zincblende magnesium monosulfide was studied in r2SCAN, where its specific heat (300 K) equals 0.778 kJ/(kg K).
Within r2SCAN+U, FeO (iron monoxide) [C2/c, no. 15] is found to have a specific heat (300 K) of 0.595 kJ/(kg K).